Simulation summary

According to r2SCAN+rVV10, HfPtO4 (Cmmm) (started as P2/m) (remark: doubtful: it includes the strain energy of another functional's geometry) has an energy relative to the I41md phase of -19.03 meV per atom. At the RPA@r2SCAN level, zirconium monotelluride (ZrTe) (F$\bar{4}$3m, no. 216) shows an energy relative to the I41md phase of 914.5 meV per atom.